AM05 predicts that Ti2ZrHfO8 (space group P-1) has an energy relative to the composition-weighted average of HfTi3O8 and HfZr3O8 in their C2/m forms of 8.133 meV atom⁻¹.